DFT results

AsP7S12 in P1
functional: r2SCAN+D3(BJ)-ATM
electron effective mass: 1.44 m_e

Al3Ga2InP6 in P3m1
functional: GAM
electron effective mass: 0.23 m_e

Sc2Lu2S3O4 in Amm2
functional: mTASK
remark: doubtful
electron effective mass: 0.38 m_e

VBiSrBaO6 in R3
functional: TASK
remark: doubtful
electron effective mass: 3.59 m_e

CaPbF6 in R-3
functional: DFT (PBEsol)
remark: doubtful: it relaxed to a cell whose proportions differ from the given one's by over 8%
electron effective mass: 1.02 m_e

InScCu2S3Te in P1
functional: HSE06 hybrid DFT
electron effective mass: 0.32 m_e

Cd3BeTeS3 in R3m
functional: r2SCAN meta-GGA
electron effective mass: 0.19 m_e

Al2GaPAs2 in I-4m2
functional: vdW-DF3-opt1
remark: doubtful
electron effective mass: 0.14 m_e

Ga4Se2Te3S in P1
functional: BEEF-vdW
electron effective mass: 0.16 m_e

Sb4Se4Br3Cl in Cm
functional: r2SCAN+D3(BJ)
electron effective mass: 0.35 m_e

Sr6Te3S2Se in C2
functional: r2SCAN meta-GGA
remark: doubtful
electron effective mass: 0.39 m_e

GaInCdSe2Te2 in C2
functional: HSE06 hybrid DFT
electron effective mass: 0.16 m_e

ordered Mg0.25Cd0.75At2 in I-42m
functional: DFT-LDA
electron effective mass: 0.13 m_e

AlCd2AgS4 in I-42m
functional: r2SCAN+D4
electron effective mass: 0.21 m_e

La2YScO6 in P1
functional: r2SCAN meta-GGA
electron effective mass: 0.70 m_e

Al4Ga3InAs8 in R3m
functional: DFT (PBEsol)
electron effective mass: 0.06 m_e

MgCu2SiTe4 in I-42m
functional: r2SCAN meta-GGA
electron effective mass: 0.35 m_e

GdHBr2 in P63/mmc
functional: LDA+U
electron effective mass: 0.91 m_e

CsRbNa2ZrTiO6 in Amm2
functional: HSE06 hybrid DFT
electron effective mass: 0.84 m_e

Na2TeO3 in P321
functional: TASK
electron effective mass: 1.26 m_e

CdCu2Cl4 in P-42m
functional: DFT-LDA
electron effective mass: 0.28 m_e

Mg2Sb3As in C2
functional: optB86b-vdW
electron effective mass: 0.23 m_e

RbClF6 in R-3m
functional: TM
remark: doubtful
electron effective mass: 2.44 m_e

Ga5NPAs3 in Cm
functional: r2SCAN meta-GGA
remark: doubtful: the gap is so narrow that the bands may be inverted
electron effective mass: 0.06 m_e